Calculated properties

amorphous In-Ga mixed oxide with a molar In-to-Ga ratio of 1:5, Ga atom (bonded to 4 O; 3.39 Å from the defect) at an O vacancy (charge 0; the missing O was bonded to 3 Ga; nearest metals Ga at 1.4 Å, Ga at 1.8 Å, Ga at 2.2 Å, Ga at 3.4 Å and Ga at 3.4 Å) / HSE06 on r²SCAN geometries (remark: such values missed their lab check; a learned potential made the glass) / nuclear quadrupole coupling constant C_Q of ⁷¹Ga: 17.9 MHz
amorphous Ga-Zn mixed oxide with a molar Ga-to-Zn ratio of 2:1, Ga atom (bonded to 5 O at 1.84 to 2.10 Å), pristine, quenched model 8 / LAK on r²SCAN geometries (remark: such values missed their lab check; a learned potential made the glass) / nuclear quadrupole coupling constant C_Q of ⁷¹Ga: -18.6 MHz